We ran HSE06 on r²SCAN+rVV10 geometries on magnesium and tantalum co-doped AlN, hexagonal BN-like polymorph with planarity enforced, 16.7% and 8.33% of cation sites respectively (epitaxial constraint: wurtzite-phase (0001), biaxial strain 0%, single quasirandom configuration, Al<sub>36</sub>Mg<sub>8</sub>Ta<sub>4</sub>N<sub>48</sub>) (remark: not checked against measurements) and found that its highest occupied level with respect to that of the wurtzite film, using the anions for alignment is 0.98 eV and its E<sub>CBM</sub> − E<sub>CBM</sub>(wurtzite film), aligned at the anions is -0.71 eV.
We ran HSE06 on r²SCAN+rVV10 geometries on planar-constrained hexagonal h-AlN with 16.7% of the cations replaced by Gd (epitaxial constraint: wurtzite-phase (0001), biaxial strain +2%, single quasirandom configuration, Al<sub>40</sub>Gd<sub>8</sub>N<sub>48</sub>) (remark: not checked against measurements; 4f levels left out) and found that its highest occupied level with respect to that of the wurtzite film, using the anions for alignment is 1.12 eV and its E<sub>CBM</sub> − E<sub>CBM</sub>(wurtzite film), aligned at the anions is -0.25 eV.
We ran HSE06 on r²SCAN+rVV10 geometries on layered hexagonal (held flat) AlN with La on 8.33% of the cation sites (clamped to the wurtzite phase's (0001) plane at +3% biaxial strain, one quasi-random Al44La4N48 cell) (remark: not checked against measurements) and found that its highest occupied level with respect to that of the wurtzite film, using the anions for alignment is 0.83 eV and its E<sub>CBM</sub> − E<sub>CBM</sub>(wurtzite film), aligned at the anions is 0.27 eV.
When planar-constrained hexagonal h-GaN with 25% of the cations replaced by Sc (epitaxial constraint: wurtzite-phase (0001), biaxial strain -2%, single quasirandom configuration, Ga<sub>36</sub>Sc<sub>12</sub>N<sub>48</sub>) is calculated with HSE06 on r²SCAN+rVV10 geometries (remark: not checked against measurements), the highest occupied level with respect to that of the wurtzite film, using the anions for alignment is 0.56 eV and the E<sub>CBM</sub> − E<sub>CBM</sub>(wurtzite film), aligned at the anions is 0.13 eV.
When layered hexagonal (held flat) AlN with In on 16.7% of the cation sites (clamped to the wurtzite phase's (0001) plane at +2% biaxial strain, one quasi-random Al40In8N48 cell) is calculated with HSE06 on r²SCAN+rVV10 geometries (remark: not checked against measurements), the highest occupied level with respect to that of the wurtzite film, using the anions for alignment is 0.99 eV and the E<sub>CBM</sub> − E<sub>CBM</sub>(wurtzite film), aligned at the anions is 0.64 eV.
When layered hexagonal (held flat) GaN with B on 8.33% of the cation sites (clamped to the wurtzite phase's (0001) plane at -3% biaxial strain, one quasi-random Ga44B4N48 cell) is calculated with HSE06 on r²SCAN+rVV10 geometries (remark: not checked against measurements), the highest occupied level with respect to that of the wurtzite film, using the anions for alignment is -0.34 eV and the E<sub>CBM</sub> − E<sub>CBM</sub>(wurtzite film), aligned at the anions is -0.89 eV.
When layered hexagonal (held flat) AlN with La on 16.7% of the cation sites (clamped to the wurtzite phase's (0001) plane at 0% biaxial strain, one quasi-random Al40La8N48 cell) is calculated with HSE06 on r²SCAN+rVV10 geometries (remark: not checked against measurements), the highest occupied level with respect to that of the wurtzite film, using the anions for alignment is 0.32 eV and the E<sub>CBM</sub> − E<sub>CBM</sub>(wurtzite film), aligned at the anions is -0.40 eV.
We ran HSE06 on r²SCAN+rVV10 geometries on layered hexagonal (held flat) AlN with Sc on 16.7% of the cation sites (clamped to the wurtzite phase's (0001) plane at -3% biaxial strain, one quasi-random Al40Sc8N48 cell) (remark: not checked against measurements) and found that its highest occupied level with respect to that of the wurtzite film, using the anions for alignment is 1.63 eV and its E<sub>CBM</sub> − E<sub>CBM</sub>(wurtzite film), aligned at the anions is -0.38 eV.